1. ordered ZrS$_{0.2}$Se$_{1.8}$ [P3m1]: r²SCAN+D3(BJ) harmonic mean of the directional hole effective masses 0.358 m_e, Voigt–Reuss–Hill shear modulus 24.17 GPa, Young's modulus (Voigt–Reuss–Hill average) 58.87 GPa, elastic modulus C$_{11}$ 120.7 GPa, elastic modulus C$_{12}$ 24.69 GPa